Calculated properties

[r2SCAN+rVV10] C14H24Cl12MnN8Nb6 (No. 225): magnetization = 0.064 T
[r2SCAN+U] manganese chromium oxide Mn7CrO16 (No. 10): magnetization = 1.01 T